According to HSE06 hybrid DFT, Ni4Pd3Al (Fmmm, orthorhombic) has a spin polarisation of the electronic states near the Fermi level of -31.40 % and a maximum atom-resolved spin moment of 0.832 μ_B.
According to vdW-DF-cx, a (110)-oriented surface of Hg2CuTi-type Mn2CoGe (4.0 Å film) (remark: doubtful: the run may have ended in a false, metastable or unconverged electronic or spin state) has a spin polarisation of the electronic states near the Fermi level of -37.60 %.
According to HSE06 hybrid DFT, a (11-20)-oriented surface of FeCo7 (P-6m2, hexagonal) (3.7 Å film) has a spin polarisation of the electronic states near the Fermi level of 7.72 % and a maximum atom-resolved spin moment of 3.323 μ_B.
According to r2SCAN meta-GGA, a neutral F interstitial in Rb2OsF6 (Fm-3m) (36-atom cell) has a spin polarisation of the electronic states near the Fermi level of -95.96 %, a net μ_spin per cell of 7 μ_B and a maximum atom-resolved spin moment of 1.273 μ_B.
At the r2SCAN meta-GGA level, a (010)-oriented surface of MnPt2Zn8 (Immm, orthorhombic) (3.5 Å film) (remark: not the ground state; doubtful) shows a spin polarisation of the electronic states near the Fermi level of -28.39 %.
At the DFT (PBEsol) level, vanadium on the manganese site (next to 12 Mn) in Mn7Fe (Fm-3m, cubic) (1 in 28) (remark: doubtful: the result may have an error that comes from the set-up or the analysis) shows a spin polarisation of the electronic states near the Fermi level of 5.84 % and a net μ_spin per cell of 0.934 μ_B.
At the r2SCAN meta-GGA level, tellurium on the bromine site in Cs2MoBr6 (Fm-3m, cubic) (1 in 24) shows a spin polarisation of the electronic states near the Fermi level of 94.78 %, a net μ_spin per cell of 7 μ_B and a maximum atom-resolved spin moment of 1.663 μ_B.
According to DFT-LDA, a (100)-oriented surface of MnAu3 (I4/mmm, tetragonal) (6.0 Å film) (remark: doubtful) has a spin polarisation of the electronic states near the Fermi level of -34.90 %.
At the DFT (PBEsol) level, Cu substituting for Zn in TiNbZn4 (F-43m) (1 in 16) shows a spin polarisation of the electronic states near the Fermi level of -11.31 %, a net μ_spin per cell of 2.573 μ_B and a maximum atom-resolved spin moment of 0.343 μ_B.
At the r2SCAN meta-GGA level, a sheet of VSnS2Se2 (Pm) (2 layers) (remark: doubtful) shows a spin polarisation of the electronic states near the Fermi level of 64.16 %.
At the DFT (PBEsol) level, gallium on the aluminum site (next to 9 Al and 3 Ni) in nickel monoaluminide (P-3m1, trigonal) (1 in 27) (remark: doubtful) shows a spin polarisation of the electronic states near the Fermi level of -23.52 % and a maximum atom-resolved spin moment of 0.455 μ_B.
According to DFT (PBEsol), a (101) surface slab of MnFe2Al3 (about 8 Å thick ({310} on the underlying cubic axes), with Cd for the outermost Al) (remark: doubtful) has a spin polarisation of the electronic states near the Fermi level of -59.24 %.
At the DFT (PBEsol) level, nickel on the iron site in Fe3Te8 (R-3, rhombohedral) (1 in 9) (remark: doubtful) shows a spin polarisation of the electronic states near the Fermi level of -21.21 %.
According to r2SCAN meta-GGA, a (110)-oriented surface of Sc5MnCu4 (P4/mmm, tetragonal) (6.7 Å film) (remark: doubtful) has a spin polarisation of the electronic states near the Fermi level of -1.84 %.
According to HISS, the (001) surface of FeCo5Ga6 (Immm) (6.0 Å film) (remark: doubtful) has a spin polarisation of the electronic states near the Fermi level of 12.20 %.
According to HSE12s, a (100) surface slab of HfTi2Al2 (about 7 Å thick (on the ordered crystal's own axes), with Mg for the outermost Al) has a spin polarisation of the electronic states near the Fermi level of 13.86 % and a maximum atom-resolved spin moment of 1.383 μ_B.
At the DFT (PBEsol) level, a neutral vacant silver site (next to 3 P) in Eu2Ag2PAs (P-6m2, hexagonal) (24-atom cell) shows a spin polarisation of the electronic states near the Fermi level of 98.81 %, a net μ_spin per cell of 55.02 μ_B and a maximum atom-resolved spin moment of 6.550 μ_B.
At the r2SCAN meta-GGA level, a (110)-oriented surface of Mg3Gd (Fm-3m, cubic) (7.7 Å film) (remark: not the ground state) shows a spin polarisation of the electronic states near the Fermi level of -0.54 % and a maximum atom-resolved spin moment of 7.527 μ_B.
At the r2SCAN meta-GGA level, CuNi2TeO6 (R3, rhombohedral) (remark: doubtful: the cell's symmetry or starting geometry may have kept it from a lower structure) shows a spin polarisation of the electronic states near the Fermi level of -93.62 %.
At the HSE06 hybrid DFT level, a (110)-oriented surface of YMnAu4 (P4/mmm, tetragonal) (7.5 Å film) (remark: doubtful) shows a spin polarisation of the electronic states near the Fermi level of -27.34 %.
According to DFT (PBEsol), yttrium on the calcium site in Ca6VO8 (Fm-3m, cubic) (1 in 12) has a spin polarisation of the electronic states near the Fermi level of 99.49 %, a net μ_spin per cell of 3 μ_B and a maximum atom-resolved spin moment of 1.171 μ_B.
According to DFT (PBEsol), the (101) surface of Mg4FeRh5 (P4/mmm) (12.0 Å film) (remark: doubtful) has a spin polarisation of the electronic states near the Fermi level of 8.17 %.
At the DFT (PBEsol) level, Se substituting for S (3-fold site) in Mo4GaS8 (F-43m) (12.5% Se) shows a spin polarisation of the electronic states near the Fermi level of -4.28 %, a net μ_spin per cell of 0.418 μ_B and a maximum atom-resolved spin moment of 0.075 μ_B.
According to r2SCAN meta-GGA, neutral palladium on the manganese site in L12 MnPd3 (Pm-3m, cubic) (32-atom cell) (remark: doubtful) has a spin polarisation of the electronic states near the Fermi level of -28.72 % and a net μ_spin per cell of 37.32 μ_B.